First-principles data

Si(001)/SiO2/HfO2 stack, O atom (bonded to 3 Hf at 1.95 to 2.23 Å; 0.1 Å into the amorphous SiO2 from the SiO2/HfO2 interface nearest the channel's lower face) in a stack | HSE06 ΔSCF (remark: atoms' shifts narrowly missed their lab check; one small model of the interface) | O 1s binding energy shift with respect to the average peak position within the amorphous SiO2 on the upper surface of the channel: -1.06 eV